When interstitial O near the interface of amorphous Al2O3 on amorphous SiO2 (0.9 Å into the amorphous Al2O3 from interface 2, bonded to 4 Al at charge +2, bonded to 4 Al at charge -2) is calculated with DFT-r2SCAN (remark: one site in one model; a metastable level in HSE06; the glass itself may hold the carrier; the defect moves or rebonds away from this site; a charge may be bound only by the small cell; the same calculation in HSE06 missed its lab check), the trap energy E_T − E_V for the 0/-1 transition, with respect to the a-Al2O3 valence band is 0.54 eV and the trap energy E_T − E_V for the -1/-2 transition, with respect to the a-Al2O3 valence band is 0.52 eV.